Relaxed structures from a DFT study of interstitial B at the Si core of the basal 90° Shockley partial in SiC (P63mc)

They can include metastable forms and reference structures, such as a clean host or a free molecule. Learned potentials proposed many of the starting structures, and made any amorphous part.

The defect in the dipole's cell (BC448Si448, charge -3), relaxed in r2SCAN:
897
Lattice="19.5527 -20.1928 -1.5565 17.7566 20.1928 1.5522 0 0 12.3107" pbc="T T T"
Si 8.977 -2.389 -0.185
C 8.893 -5.505 -0.064
C 17.578 -17.971 -0.018
Si 19.364 -17.346 -0.012
C 19.452 -15.452 -0.013
Si 15.931 -14.804 -0.013
Si 21.239 -14.824 -0.013
C 15.969 -12.91 -0.013
C 21.283 -12.922 -0.015
Si 14.202 -12.284 -0.016
Si 19.51 -12.289 -0.014
Si 24.853 -12.306 -0.021
C 14.205 -10.406 -0.015
C 19.522 -10.397 -0.013
C 24.868 -10.4 -0.016
Si 12.429 -9.797 -0.018
Si 17.744 -9.768 -0.013
Si 28.436 -9.762 -0.018
Si 23.087 -9.749 -0.013
C 12.414 -7.92 -0.021
C 17.724 -7.875 -0.011
C 23.081 -7.846 -0.01
C 28.452 -7.846 -0.013
Si 8.886 -7.356 -0.037
Si 14.174 -7.287 -0.013
Si 19.496 -7.237 -0.009
Si 24.869 -7.183 -0.01
Si 30.246 -7.224 -0.011
C 14.133 -5.409 -0.009
C 19.439 -5.35 -0.006
C 24.843 -5.295 -0.005
C 30.292 -5.334 -0.007
Si 10.648 -4.89 -0.02
Si 5.413 -4.813 -0.023
Si 15.879 -4.75 -0.005
Si 21.211 -4.695 -0.007
Si 32.098 -4.709 -0.01
Si 26.663 -4.593 0.01
C 10.655 -3.059 -0.009
C 5.496 -2.926 -0.02
C 15.773 -2.859 0.004
C 21.079 -2.805 -0.005
C 32.217 -2.812 -0.008
B 26.644 -2.595 0.018
Si 13.991 -2.257 0.005
Si 3.795 -2.239 0.009
Si 19.269 -2.194 0.001
Si 30.422 -2.164 -0.026
Si 24.682 -2.043 -0.005
C 13.779 -0.369 0.03
C 19.027 -0.31 0.011
C 36.015 -0.309 -0.01
C 4.059 -0.346 0.07
Si 5.933 0.243 0.121
Si 11.99 0.225 0.072
Si 27.096 0.582 0.544
Si 9.405 0.202 1.202
C 8.075 -3.029 1.362
C 8.964 2.092 1.413
C 20.233 -17.981 1.531
Si 22.037 -17.362 1.534
C 22.118 -15.467 1.527
C 16.807 -15.436 1.524
Si 18.58 -14.811 1.525
Si 23.917 -14.849 1.52
C 13.325 -12.885 1.525
C 18.624 -12.914 1.525
C 23.953 -12.94 1.52
Si 16.855 -12.285 1.524
Si 22.178 -12.292 1.524
C 11.55 -10.411 1.523
C 16.861 -10.401 1.525
C 22.193 -10.395 1.526
C 27.542 -10.415 1.521
Si 9.774 -9.81 1.52
Si 15.085 -9.781 1.524
Si 20.412 -9.758 1.527
Si 25.764 -9.748 1.523
C 9.767 -7.942 1.509
C 15.066 -7.896 1.524
C 20.396 -7.86 1.53
C 25.77 -7.836 1.528
Si 11.533 -7.329 1.524
Si 16.829 -7.258 1.528
Si 22.177 -7.214 1.528
Si 27.562 -7.187 1.533
C 6.261 -5.455 1.514
C 11.512 -5.466 1.528
C 16.775 -5.373 1.533
C 22.127 -5.324 1.531
C 27.581 -5.298 1.548
Si 8.034 -4.879 1.456
Si 13.246 -4.791 1.53
Si 18.533 -4.723 1.534
Si 29.396 -4.664 1.532
Si 23.912 -4.648 1.519
C 2.898 -2.872 1.54
C 13.168 -2.899 1.543
C 18.409 -2.832 1.541
C 23.766 -2.76 1.53
C 29.511 -2.775 1.547
Si 6.377 -2.359 1.525
Si 11.398 -2.314 1.526
Si 16.613 -2.218 1.546
Si 21.947 -2.164 1.537
Si 33.141 -2.186 1.531
C 1.351 -0.318 1.548
C 21.663 -0.282 1.543
C 33.383 -0.292 1.508
Si 19.881 0.329 1.549
Si 35.166 0.328 1.526
Si 29.951 0.378 1.528
Si 25.018 0.566 1.474
C 3.352 2.193 1.549
C 19.706 2.225 1.549
Si 5.179 2.797 1.543
Si 10.749 2.754 1.515
Si 16.149 2.818 1.549
Si 21.454 2.871 1.547
Si 31.849 2.881 1.54
C 5.246 4.696 1.534
C 10.685 4.655 1.531
C 16.062 4.71 1.544
C 21.383 4.761 1.549
C 31.919 4.773 1.54
Si 7.054 5.308 1.508
Si 12.467 5.312 1.54
Si 17.835 5.353 1.545
Si 28.414 5.449 1.54
C 7.077 7.226 1.525
C 12.443 7.22 1.54
C 17.795 7.25 1.544
C 23.111 7.296 1.547
C 28.423 7.322 1.538
Si 10.654 7.851 1.537
Si 16.013 7.866 1.543
Si 21.338 7.89 1.544
Si 26.646 7.911 1.54
C 10.662 9.762 1.541
C 16.009 9.76 1.543
C 21.327 9.77 1.541
C 26.644 9.778 1.534
Si 14.231 10.396 1.542
Si 19.559 10.396 1.542
Si 24.868 10.382 1.537
C 14.259 12.299 1.545
C 19.575 12.287 1.543
C 24.869 12.252 1.533
Si 16.044 12.925 1.545
Si 21.35 12.898 1.54
C 16.107 14.818 1.547
C 21.395 14.781 1.541
Si 17.898 15.447 1.548
Si 27.705 -2.065 1.586
C 11.153 -0.424 1.593
C 16.38 -0.332 1.566
Si 3.153 0.302 1.566
Si 14.566 0.281 1.587
C 14.374 2.175 1.552
C 30.089 2.281 1.554
C 24.866 2.434 1.56
Si 26.632 3.014 1.604
C 26.645 4.873 1.573
Si 23.138 5.414 1.552
C 18.018 17.343 1.554
Si 16.265 17.988 1.551
C 6.747 -0.523 1.758
C 28.212 -0.22 1.76
C 8.278 -0.529 2.473
Si 8.811 -2.36 2.906
Si 8.886 -7.343 3.044
C 8.882 -5.48 3.019
Si 10.622 -4.835 3.049
Si 24.682 -2.107 3.036
C 30.838 -0.251 3.032
C 24.336 -0.227 3.041
Si 7.938 2.718 2.972
C 7.951 4.639 3.025
C 17.581 -17.967 3.064
Si 19.364 -17.343 3.068
C 19.452 -15.449 3.066
Si 15.946 -14.787 3.064
Si 21.238 -14.822 3.065
C 15.978 -12.9 3.065
C 21.282 -12.921 3.064
Si 14.207 -12.282 3.065
Si 19.51 -12.288 3.065
Si 24.854 -12.308 3.057
C 14.208 -10.406 3.064
C 19.522 -10.396 3.066
C 24.869 -10.4 3.063
Si 12.432 -9.8 3.062
Si 17.743 -9.768 3.066
Si 28.437 -9.762 3.064
Si 23.088 -9.749 3.065
C 12.42 -7.929 3.058
C 17.723 -7.875 3.068
C 23.082 -7.843 3.067
C 28.454 -7.847 3.074
Si 14.177 -7.288 3.063
Si 19.495 -7.238 3.069
Si 24.868 -7.185 3.063
Si 30.243 -7.211 3.075
C 14.136 -5.41 3.065
C 19.439 -5.351 3.073
C 24.841 -5.283 3.064
C 30.282 -5.302 3.085
Si 5.414 -4.819 3.064
Si 15.879 -4.749 3.072
Si 21.211 -4.697 3.071
Si 32.1 -4.703 3.074
Si 26.64 -4.608 3.055
C 5.502 -2.94 3.072
C 10.577 -2.939 3.056
C 15.769 -2.856 3.082
C 21.076 -2.808 3.079
C 32.216 -2.811 3.083
C 26.581 -2.693 3.071
Si 13.982 -2.251 3.088
Si 3.79 -2.248 3.079
Si 19.269 -2.196 3.081
Si 30.437 -2.117 3.07
C 13.692 -0.369 3.143
C 3.975 -0.35 3.11
C 19.036 -0.313 3.087
C 36.02 -0.306 3.074
Si 5.766 0.24 3.146
Si 0.509 0.319 3.092
Si 17.244 0.309 3.093
Si 22.525 0.36 3.069
Si 32.572 0.351 3.058
C 6.066 2.13 3.067
C 11.657 2.116 3.087
C 17.059 2.203 3.087
C 22.329 2.256 3.091
C 32.717 2.25 3.073
C 27.521 2.391 3.134
Si 13.449 2.779 3.091
Si 18.819 2.842 3.086
Si 24.047 2.946 3.109
Si 34.483 2.864 3.074
Si 29.271 2.991 3.083
C 13.373 4.677 3.081
C 18.732 4.732 3.084
C 24.012 4.824 3.105
C 29.296 4.852 3.076
Si 9.756 5.277 3.064
Si 15.155 5.331 3.084
Si 20.496 5.375 3.086
Si 31.064 5.428 3.077
Si 25.766 5.464 3.098
C 9.757 7.202 3.074
C 15.121 7.234 3.082
C 20.458 7.267 3.084
C 25.76 7.331 3.085
Si 7.977 7.864 3.068
Si 13.334 7.855 3.081
Si 18.682 7.877 3.082
Si 23.987 7.91 3.085
Si 29.307 7.914 3.077
C 13.337 9.757 3.082
C 18.673 9.765 3.081
C 23.981 9.779 3.078
Si 11.557 10.41 3.083
Si 16.9 10.396 3.082
Si 22.211 10.393 3.08
C 11.582 12.322 3.089
C 16.925 12.293 3.083
C 22.219 12.274 3.079
Si 13.373 12.942 3.085
Si 18.703 12.917 3.083
Si 23.993 12.868 3.072
C 13.432 14.836 3.088
C 18.762 14.806 3.085
Si 20.544 15.427 3.083
Si 15.233 15.46 3.088
C 15.356 17.356 3.092
Si 18.919 17.977 3.093
Si 11.819 0.216 3.188
Si 27.889 0.569 3.416
Si 8.339 0.212 4.294
C 8.061 -3.008 4.496
Si 29.973 0.531 4.495
C 8.792 2.079 4.503
C 20.228 -17.98 4.609
Si 22.032 -17.36 4.611
C 22.116 -15.465 4.603
C 16.804 -15.438 4.604
Si 18.579 -14.813 4.606
Si 23.916 -14.848 4.596
C 13.325 -12.888 4.603
C 18.623 -12.915 4.605
C 23.952 -12.939 4.596
Si 16.854 -12.286 4.606
Si 22.177 -12.292 4.602
C 11.551 -10.412 4.601
C 16.861 -10.4 4.606
C 22.193 -10.394 4.604
C 27.54 -10.415 4.598
Si 9.774 -9.811 4.597
Si 15.085 -9.78 4.604
Si 20.412 -9.758 4.605
Si 25.763 -9.747 4.601
C 9.768 -7.945 4.583
C 15.065 -7.894 4.604
C 20.397 -7.859 4.607
C 25.767 -7.829 4.605
Si 11.532 -7.327 4.588
Si 16.828 -7.258 4.607
Si 22.178 -7.213 4.607
Si 27.555 -7.173 4.606
C 6.261 -5.462 4.596
C 11.51 -5.461 4.582
C 16.775 -5.373 4.611
C 22.131 -5.321 4.61
C 27.549 -5.25 4.614
Si 8.025 -4.87 4.555
Si 13.252 -4.802 4.604
Si 18.533 -4.724 4.613
Si 23.917 -4.654 4.604
Si 29.351 -4.601 4.604
C 2.901 -2.866 4.621
C 13.182 -2.921 4.615
C 18.409 -2.834 4.619
C 23.81 -2.76 4.604
C 29.36 -2.632 4.601
Si 11.417 -2.367 4.627
Si 6.38 -2.3 4.608
Si 16.614 -2.219 4.621
Si 21.96 -2.164 4.614
Si 33.149 -2.181 4.608
Si 27.37 -2.054 4.636
C 1.364 -0.318 4.643
C 16.394 -0.333 4.628
C 21.686 -0.285 4.612
C 33.395 -0.289 4.604
Si 14.592 0.283 4.643
Si 19.892 0.327 4.62
Si 35.171 0.331 4.615
Si 25.091 0.39 4.624
C 3.366 2.188 4.634
C 14.39 2.177 4.625
C 19.707 2.223 4.625
C 24.944 2.3 4.629
C 30.148 2.393 4.61
Si 10.68 2.682 4.599
Si 5.198 2.783 4.627
Si 16.156 2.821 4.624
Si 21.457 2.862 4.63
Si 31.891 2.928 4.613
Si 26.655 3.001 4.645
C 10.651 4.615 4.61
C 5.253 4.686 4.615
C 16.065 4.712 4.621
C 21.382 4.756 4.626
C 31.942 4.807 4.614
C 26.647 4.864 4.629
Si 7.061 5.295 4.587
Si 12.45 5.292 4.617
Si 17.836 5.355 4.622
Si 23.132 5.42 4.632
Si 28.418 5.449 4.623
C 7.079 7.219 4.603
C 12.435 7.209 4.618
C 17.796 7.251 4.621
C 23.107 7.3 4.624
C 28.423 7.322 4.618
Si 10.652 7.85 4.614
Si 16.014 7.867 4.62
Si 21.336 7.892 4.622
Si 26.647 7.918 4.621
C 10.661 9.76 4.618
C 16.01 9.76 4.62
C 21.326 9.772 4.619
C 26.644 9.781 4.613
Si 14.233 10.398 4.62
Si 19.558 10.396 4.62
Si 24.869 10.387 4.615
C 14.261 12.301 4.623
C 19.575 12.287 4.621
C 24.87 12.259 4.61
Si 16.046 12.926 4.622
Si 21.349 12.898 4.619
C 16.11 14.818 4.625
C 21.394 14.78 4.62
Si 17.9 15.448 4.626
C 18.021 17.345 4.632
Si 16.269 17.99 4.63
C 6.595 -0.403 4.687
C 26.85 -0.233 4.668
Si 3.18 0.298 4.668
C 11.022 -0.538 4.837
C 9.482 -0.557 5.513
Si 8.977 -2.389 5.971
C 17.571 -17.971 6.145
Si 19.359 -17.347 6.148
C 19.45 -15.452 6.145
Si 15.929 -14.805 6.142
Si 21.237 -14.824 6.144
C 15.969 -12.911 6.142
C 21.282 -12.922 6.142
Si 14.202 -12.285 6.144
Si 19.51 -12.289 6.144
Si 24.852 -12.305 6.135
C 14.205 -10.407 6.143
C 19.522 -10.397 6.144
C 24.868 -10.397 6.14
Si 12.43 -9.797 6.14
Si 17.744 -9.768 6.145
Si 28.435 -9.759 6.137
Si 23.087 -9.748 6.143
C 12.414 -7.92 6.136
C 17.724 -7.875 6.146
C 23.081 -7.842 6.146
C 28.45 -7.836 6.142
Si 8.887 -7.356 6.119
Si 14.174 -7.287 6.143
Si 19.496 -7.238 6.147
Si 24.867 -7.185 6.146
Si 30.243 -7.209 6.134
C 8.893 -5.505 6.092
C 14.132 -5.409 6.147
C 30.278 -5.298 6.128
Si 10.648 -4.891 6.136
Si 5.413 -4.813 6.133
Si 32.094 -4.696 6.139
C 10.654 -3.059 6.147
C 5.497 -2.926 6.136
C 32.192 -2.798 6.132
Si 30.398 -2.106 6.122
C 30.724 -0.224 6.071
Si 32.519 0.358 6.119
C 11.683 2.117 6.142
Si 7.949 2.722 6.09
C 7.955 4.642 6.125
Si 9.756 5.28 6.144
Si 7.976 7.864 6.146
C 19.441 -5.35 6.151
C 24.837 -5.283 6.152
Si 15.879 -4.751 6.151
Si 21.213 -4.697 6.151
Si 26.631 -4.608 6.169
C 15.772 -2.86 6.159
C 21.086 -2.808 6.153
C 26.569 -2.691 6.201
Si 13.991 -2.257 6.16
Si 3.796 -2.239 6.166
Si 19.271 -2.196 6.156
Si 24.647 -2.099 6.177
C 13.779 -0.37 6.185
C 4.059 -0.346 6.227
C 19.036 -0.313 6.16
C 24.272 -0.255 6.177
C 36.013 -0.306 6.158
Si 11.989 0.225 6.227
Si 0.497 0.32 6.171
Si 17.235 0.308 6.17
Si 22.52 0.343 6.17
C 6.097 2.139 6.183
C 17.056 2.202 6.165
C 22.338 2.247 6.161
C 32.707 2.251 6.15
C 27.514 2.423 6.165
Si 13.461 2.791 6.154
Si 18.817 2.839 6.164
Si 24.068 2.919 6.167
Si 34.477 2.862 6.156
Si 29.265 2.958 6.15
C 13.377 4.683 6.156
C 18.731 4.731 6.161
C 24.018 4.807 6.157
C 29.296 4.835 6.159
Si 15.157 5.335 6.158
Si 20.495 5.373 6.163
Si 31.06 5.422 6.155
Si 25.771 5.454 6.168
C 9.757 7.204 6.151
C 15.122 7.236 6.158
C 20.457 7.266 6.16
C 25.762 7.325 6.159
Si 13.334 7.855 6.155
Si 18.681 7.877 6.16
Si 23.989 7.909 6.16
Si 29.308 7.913 6.157
C 13.337 9.756 6.157
C 18.673 9.765 6.159
C 23.983 9.779 6.155
Si 11.558 10.409 6.157
Si 16.901 10.396 6.16
Si 22.212 10.392 6.157
C 11.585 12.32 6.161
C 16.926 12.293 6.161
C 22.22 12.273 6.157
Si 13.376 12.942 6.162
Si 18.704 12.917 6.161
Si 23.994 12.865 6.152
C 13.435 14.836 6.165
C 18.763 14.807 6.163
Si 20.545 15.43 6.162
Si 15.236 15.46 6.164
C 15.36 17.356 6.168
Si 18.922 17.978 6.174
Si 5.932 0.243 6.277
Si 27.184 0.589 6.306
Si 9.405 0.202 7.357
C 8.075 -3.029 7.518
C 28.209 -0.245 7.532
Si 8.034 -4.879 7.612
Si 29.916 0.383 7.634
C 8.964 2.092 7.568
C 20.229 -17.983 7.688
Si 22.034 -17.364 7.691
C 22.117 -15.468 7.684
C 16.795 -15.444 7.681
Si 18.572 -14.816 7.682
Si 23.916 -14.85 7.676
C 13.322 -12.898 7.681
C 18.62 -12.918 7.682
C 23.953 -12.94 7.676
Si 16.85 -12.291 7.682
Si 22.178 -12.292 7.68
C 11.55 -10.416 7.68
C 16.86 -10.405 7.682
C 22.193 -10.393 7.682
C 27.541 -10.415 7.674
Si 9.774 -9.813 7.676
Si 15.084 -9.783 7.682
Si 20.412 -9.758 7.684
Si 25.764 -9.746 7.68
C 9.768 -7.945 7.665
C 15.066 -7.897 7.681
C 20.397 -7.86 7.686
C 25.769 -7.829 7.684
Si 11.533 -7.33 7.68
Si 16.829 -7.258 7.685
Si 22.178 -7.214 7.687
Si 27.558 -7.178 7.687
C 6.261 -5.456 7.67
C 11.512 -5.467 7.684
C 16.775 -5.373 7.688
C 22.128 -5.324 7.691
C 27.57 -5.266 7.69
Si 13.246 -4.791 7.685
Si 18.534 -4.724 7.69
Si 23.912 -4.654 7.698
Si 29.397 -4.661 7.683
C 2.898 -2.872 7.696
C 13.168 -2.9 7.698
C 18.409 -2.833 7.694
C 23.788 -2.771 7.705
C 29.479 -2.77 7.675
Si 6.377 -2.359 7.681
Si 11.398 -2.314 7.682
Si 16.613 -2.218 7.7
Si 21.954 -2.162 7.699
Si 33.134 -2.184 7.676
Si 27.675 -2.069 7.666
C 11.153 -0.424 7.748
C 1.35 -0.319 7.707
C 16.381 -0.333 7.718
C 21.661 -0.287 7.696
C 33.346 -0.288 7.676
Si 3.152 0.302 7.723
Si 14.567 0.281 7.74
Si 19.885 0.328 7.699
Si 35.146 0.329 7.691
Si 25.21 0.523 7.721
C 3.352 2.193 7.706
C 14.374 2.174 7.707
C 19.709 2.224 7.699
C 30.079 2.28 7.684
C 24.91 2.392 7.715
Si 5.178 2.797 7.699
Si 10.749 2.754 7.671
Si 16.148 2.818 7.703
Si 21.462 2.862 7.7
Si 31.841 2.879 7.689
Si 26.645 3.023 7.709
C 5.246 4.696 7.69
C 10.684 4.655 7.686
C 16.061 4.71 7.699
C 21.385 4.756 7.699
C 31.917 4.772 7.693
C 26.653 4.878 7.706
Si 7.053 5.308 7.663
Si 12.467 5.312 7.695
Si 17.834 5.353 7.699
Si 23.141 5.41 7.7
Si 28.422 5.447 7.7
C 7.076 7.226 7.681
C 12.442 7.22 7.695
C 17.795 7.25 7.698
C 23.111 7.294 7.696
C 28.426 7.32 7.696
Si 10.653 7.851 7.691
Si 16.013 7.866 7.698
Si 21.339 7.889 7.697
Si 26.648 7.908 7.7
C 10.66 9.762 7.694
C 16.01 9.76 7.698
C 21.328 9.77 7.696
C 26.645 9.776 7.691
Si 14.233 10.396 7.697
Si 19.559 10.396 7.698
Si 24.869 10.382 7.693
C 14.262 12.299 7.698
C 19.576 12.287 7.699
C 24.869 12.252 7.689
Si 16.046 12.925 7.7
Si 21.351 12.898 7.696
C 16.11 14.817 7.702
C 21.396 14.781 7.697
Si 17.9 15.448 7.703
C 18.02 17.344 7.709
Si 16.269 17.99 7.706
C 6.747 -0.524 7.913
C 8.279 -0.529 8.628
Si 27.307 0.503 9.007
Si 8.812 -2.36 9.061
Si 7.939 2.718 9.127
C 17.566 -17.973 9.218
Si 19.355 -17.347 9.223
C 19.447 -15.453 9.221
Si 15.925 -14.809 9.221
Si 21.235 -14.824 9.22
C 15.969 -12.914 9.221
C 21.28 -12.922 9.219
Si 14.201 -12.29 9.22
Si 19.508 -12.29 9.22
Si 24.855 -12.307 9.212
C 14.206 -10.412 9.22
C 19.521 -10.398 9.222
C 24.87 -10.4 9.218
Si 12.432 -9.803 9.217
Si 17.743 -9.77 9.221
Si 28.436 -9.763 9.214
Si 23.09 -9.746 9.221
C 12.421 -7.931 9.213
C 17.723 -7.877 9.223
C 23.086 -7.838 9.224
C 28.454 -7.849 9.218
Si 8.886 -7.344 9.199
Si 14.177 -7.289 9.218
Si 19.496 -7.237 9.225
Si 24.875 -7.176 9.227
Si 30.248 -7.226 9.217
C 8.882 -5.481 9.174
C 14.135 -5.41 9.22
C 19.439 -5.351 9.228
C 24.854 -5.269 9.23
C 30.294 -5.336 9.215
Si 5.414 -4.819 9.219
Si 10.622 -4.835 9.204
Si 15.879 -4.748 9.227
Si 21.211 -4.696 9.231
Si 32.101 -4.71 9.219
Si 26.659 -4.574 9.228
C 5.502 -2.941 9.228
C 10.577 -2.939 9.212
C 15.769 -2.855 9.236
C 21.074 -2.808 9.231
C 32.223 -2.816 9.212
C 26.632 -2.629 9.177
Si 13.982 -2.251 9.242
Si 3.79 -2.249 9.235
Si 19.268 -2.195 9.234
Si 30.436 -2.157 9.222
Si 24.69 -2.073 9.235
C 19.029 -0.312 9.235
C 30.71 -0.263 9.207
C 36.008 -0.308 9.232
C 24.269 -0.236 9.213
Si 0.502 0.317 9.249
Si 17.241 0.309 9.245
Si 32.492 0.341 9.222
Si 22.507 0.352 9.232
C 6.067 2.13 9.222
C 11.657 2.116 9.242
C 17.058 2.204 9.239
C 32.68 2.237 9.232
C 22.325 2.255 9.239
C 27.501 2.378 9.219
Si 13.449 2.779 9.246
Si 18.818 2.842 9.237
Si 24.049 2.946 9.249
Si 29.238 2.932 9.228
Si 34.457 2.855 9.234
C 7.951 4.639 9.181
C 13.373 4.677 9.236
C 18.732 4.732 9.237
C 24.012 4.825 9.243
C 29.291 4.816 9.233
Si 9.756 5.277 9.22
Si 15.155 5.331 9.239
Si 20.496 5.375 9.236
Si 31.051 5.409 9.234
C 9.757 7.202 9.229
C 15.121 7.234 9.237
C 20.458 7.267 9.236
C 25.765 7.313 9.243
Si 7.977 7.864 9.223
Si 13.334 7.855 9.236
Si 18.682 7.877 9.236
Si 23.992 7.901 9.237
Si 29.307 7.906 9.236
C 13.337 9.756 9.236
C 18.673 9.765 9.236
C 23.984 9.773 9.232
Si 11.558 10.41 9.231
Si 16.9 10.396 9.237
Si 22.213 10.39 9.235
C 11.583 12.322 9.23
C 16.925 12.293 9.238
C 22.22 12.272 9.234
Si 13.374 12.942 9.234
Si 18.703 12.916 9.238
Si 23.994 12.866 9.228
C 13.431 14.837 9.233
C 18.762 14.806 9.241
Si 20.544 15.427 9.239
Si 15.232 15.462 9.238
C 15.351 17.36 9.238
Si 18.919 17.977 9.249
C 3.976 -0.351 9.265
C 13.693 -0.369 9.297
Si 5.767 0.24 9.301
Si 11.819 0.216 9.343
Si 25.778 5.435 9.257
Si 8.34 0.212 10.449
C 28.091 -0.246 10.485
Si 9.774 -9.813 10.75
C 9.769 -7.947 10.737
Si 11.532 -7.328 10.743
C 11.51 -5.461 10.737
Si 8.025 -4.87 10.71
C 8.061 -3.009 10.651
C 29.516 -2.794 10.74
Si 27.655 -2.04 10.719
Si 29.817 0.402 10.731
C 8.793 2.079 10.658
Si 7.061 5.295 10.742
C 20.228 -17.981 10.759
Si 22.032 -17.36 10.764
C 22.116 -15.466 10.757
C 16.796 -15.445 10.759
Si 18.574 -14.816 10.76
Si 23.916 -14.848 10.751
C 13.321 -12.899 10.759
C 18.62 -12.918 10.759
C 23.953 -12.939 10.751
Si 16.851 -12.291 10.759
Si 22.178 -12.292 10.756
C 11.55 -10.416 10.755
C 16.86 -10.404 10.759
C 22.193 -10.394 10.758
C 27.542 -10.416 10.752
Si 15.084 -9.781 10.758
Si 20.413 -9.757 10.76
Si 25.764 -9.746 10.757
C 15.065 -7.895 10.758
C 20.398 -7.859 10.762
C 25.771 -7.832 10.761
Si 16.828 -7.258 10.761
Si 22.18 -7.21 10.764
Si 27.559 -7.174 10.757
C 6.262 -5.463 10.751
C 16.774 -5.373 10.766
C 22.133 -5.319 10.766
C 27.577 -5.273 10.757
Si 13.252 -4.802 10.759
Si 18.533 -4.723 10.768
Si 29.401 -4.665 10.759
Si 23.924 -4.639 10.776
C 2.899 -2.866 10.775
C 13.182 -2.921 10.77
C 18.408 -2.832 10.773
C 23.79 -2.749 10.762
Si 11.418 -2.367 10.782
Si 6.38 -2.3 10.763
Si 16.614 -2.218 10.776
Si 21.956 -2.157 10.764
Si 33.139 -2.191 10.759
C 6.596 -0.404 10.842
C 1.365 -0.319 10.795
C 16.394 -0.332 10.783
C 21.641 -0.282 10.766
C 33.355 -0.297 10.756
Si 3.18 0.297 10.821
Si 14.592 0.283 10.798
Si 19.871 0.329 10.774
Si 35.147 0.326 10.767
Si 25.097 0.457 10.752
C 3.366 2.187 10.789
C 14.39 2.177 10.78
C 19.699 2.226 10.777
C 30.053 2.291 10.779
C 24.883 2.351 10.78
Si 10.68 2.682 10.754
Si 5.198 2.782 10.782
Si 16.156 2.821 10.779
Si 21.449 2.871 10.773
Si 26.649 2.888 10.805
Si 31.823 2.878 10.772
C 10.652 4.615 10.765
C 5.253 4.686 10.77
C 16.066 4.712 10.776
C 21.38 4.762 10.776
C 26.656 4.803 10.789
C 31.914 4.77 10.773
Si 12.45 5.292 10.772
Si 17.838 5.355 10.776
Si 23.134 5.422 10.776
Si 28.412 5.418 10.777
C 7.079 7.219 10.758
C 12.435 7.209 10.773
C 17.797 7.251 10.776
C 23.107 7.301 10.776
C 28.422 7.303 10.773
Si 10.652 7.851 10.769
Si 16.014 7.866 10.775
Si 21.337 7.891 10.775
Si 26.65 7.906 10.776
C 10.662 9.761 10.771
C 16.01 9.76 10.775
C 21.327 9.771 10.774
C 26.645 9.773 10.768
Si 14.232 10.398 10.774
Si 19.558 10.396 10.775
Si 24.871 10.381 10.77
C 14.259 12.301 10.775
C 19.575 12.287 10.776
C 24.87 12.255 10.766
Si 16.044 12.926 10.776
Si 21.349 12.897 10.774
C 16.107 14.819 10.778
C 21.394 14.779 10.776
Si 17.898 15.449 10.78
C 18.017 17.346 10.786
Si 16.262 17.989 10.782
C 11.023 -0.538 10.992
C 26.777 0.017 11.189
C 9.482 -0.557 11.669
Si 7.95 2.722 12.245
C 30.694 -0.264 12.266
C 24.206 -0.188 12.285
Si 0.497 0.319 12.32
Si 17.231 0.309 12.329
Si 32.497 0.34 12.288
Si 22.472 0.374 12.299
C 6.097 2.139 12.338
C 11.684 2.117 12.298
C 17.055 2.203 12.322
C 32.684 2.236 12.305
C 22.309 2.27 12.315
Si 13.462 2.791 12.31
Si 18.816 2.841 12.319
Si 29.23 2.925 12.339
Si 34.461 2.854 12.308
Si 24.033 2.958 12.306
C 7.955 4.642 12.28
C 13.378 4.684 12.312
C 18.732 4.732 12.317
C 24.009 4.83 12.316
C 29.286 4.811 12.319
Si 9.757 5.281 12.299
Si 15.158 5.334 12.313
Si 20.496 5.375 12.317
Si 25.777 5.431 12.319
Si 31.048 5.407 12.311
C 9.758 7.204 12.306
C 15.123 7.235 12.313
C 20.458 7.267 12.316
C 25.766 7.31 12.313
Si 7.977 7.864 12.3
Si 13.335 7.854 12.311
Si 18.682 7.877 12.315
Si 23.992 7.9 12.314
Si 29.306 7.906 12.309
C 13.338 9.755 12.312
C 18.672 9.765 12.314
C 23.984 9.773 12.31
Si 11.559 10.406 12.312
Si 16.9 10.396 12.314
Si 22.213 10.389 12.312
C 11.585 12.313 12.314
C 16.924 12.294 12.315
C 22.22 12.271 12.312
Si 13.374 12.939 12.315
Si 18.703 12.917 12.315
Si 23.994 12.863 12.306
C 13.433 14.834 12.317
C 18.761 14.807 12.318
Si 20.544 15.429 12.317
Si 15.233 15.46 12.318
C 15.355 17.356 12.321
Si 18.92 17.978 12.329
C 27.486 2.389 12.419
